* InGaZnO<sub>4</sub> (amorphous), O atom (bonded to 2 In, 1 Ga and 1 Zn; 2.79 Å from the defect) at interstitial H (charge +1; as a hydroxyl; nearest metals Zn at 2.2 Å, Zn at 2.4 Å, Zn at 2.7 Å, In at 2.7 Å and In at 2.9 Å): r²SCAN (remark: not checked against measurements; a learned potential made the glass; without the cell's charged background, about 0.2 eV higher per unit of positive charge; with the core hole its sign may differ) initial-state oxygen 1s core-electron binding energy minus its mean value in the film without defects 0.25 eV, ΔE<sub>B</sub>(O 1s, initial state) with respect to the same site in the defect-free cell 0.10 eV